formula & symmetry & system & method & remark & E$_f$ [eV per atom] & experiment \\
\hline
corundum-type Ga$_2$O$_3$ & - & - & DFT-PBEsol & - & -1.96 & Ga2O3 (β, monoclinic, C2/m): formation enthalpy -1089.1 kJ/mol \\
Pt6STe5 & Cm & - & PET-MAD-S 1.6 (machine-learned potential) & - & -0.37 & - \\
As$_3$SbSe$_3$Te$_3$ & - & nanosheet & revPBE & doubtful: it includes the strain energy of another functional's geometry & -0.03 & - \\
zincblende GaAs & - & - & DFT (LDA) & doubtful: it includes the strain energy of another functional's geometry & -0.29 & formation enthalpy -17 kcal/mol (298 K) \\
Cd$_2$SeTe & #160 & - & DFT-PBEsol & - & -0.45 & - \\
Cu$_2$WS$_2$Se$_2$ & #42 & nanosheet, number of layers: 1 & rev-vdW-DF2 & doubtful: it includes the strain energy of another functional's geometry & -0.32 & - \\
In$_2$NAs & #156 & - & DFT-r2SCAN & - & 0.01 & - \\
Cu4IBr3 & P-43m & - & DFT-PBEsol & - & -0.31 & - \\
YSc$_2$Al$_3$N$_6$ & #8 & - & MACE-MPA-0 (machine-learned potential) & - & -1.38 & - \\
2H epsilon-GaSe & - & nanosheet, number of layers: 1 & PET-MAD-S 1.6+D3(BJ) (machine-learned potential) & - & -0.63 & - \\
NbPSe & Immm & - & DFT-PBEsol & - & -0.82 & - \\
SiGe & #45 & - & DFT-PBE & - & 0.17 & - \\
TiSnSe$_4$ & #164 & - & DFT (LDA) & - & -0.71 & - \\
InGa$_2$AlAs$_3$N & #8 & - & DFT (LDA) & doubtful: it includes the strain energy of another functional's geometry & -0.32 & - \\
InGa$_3$N$_2$As$_2$ & #6 & - & PET-OMat-S (machine-learned potential) & - & -0.11 & - \\
InGaAsBi & #160 & - & PET-OMAD-S (machine-learned potential) & - & -0.03 & - \\
gamma-Y$_2$Si$_2$O$_7$ & - & - & DFT-PBEsol & - & -3.33 & - \\
NbW$_3$Ti$_2$C$_6$ & #12 & - & DFT-PBEsol & - & -0.43 & - \\
Hf3Zr3N4O6 & Cm & - & r²SCAN+D3(BJ)-ATM & doubtful: it includes the strain energy of another functional's geometry & -2.96 & - \\
LiNbS$_3$ & #161 & - & DFT-PBE & - & -0.95 & - \\
wurtzite CdSe & #186 & - & optB88-vdW & doubtful: it includes the strain energy of another functional's geometry & -0.57 & formation enthalpy -34.6 kcal/mol (wurtzite, 298 K) \\
WVS4 & No. 12 & - & PBE+D3(BJ) & - & -0.97 & - \\
MnP-type WP & #62 & - & DFT-PBE & - & -0.39 & - \\
RuCoSi$_2$ & #123 & - & PET-OMat-S (machine-learned potential) & - & -0.50 & - \\